Simulation summary

WC [P-6m2], freestanding 1.28-nm-thick (0001)-oriented thin film, thickness 9 atomic layers, two W-terminated surfaces, plus an ordered top-side O adlayer, areal density 6.8 at./nm² | r2SCAN meta-GGA (remark: not checked against measurements) | energy of adsorption per oxygen atom from 1/2 O2, negative when bound, neglecting zero-point vibrations -4.80 eV
NiSi [Pnma], freestanding 1.28-nm-thick (100)-oriented thin film, slab of 20 atomic layers cleaved to leave Si 0.87 Å above the underlying Ni plane on each face, upper face carrying an ordered array of 5.4 O adatoms per nm² | PBEsol on rescaled r2SCAN geometries (remark: not checked against measurements) | energy of adsorption per oxygen atom from 1/2 O2, negative when bound, neglecting zero-point vibrations -3.20 eV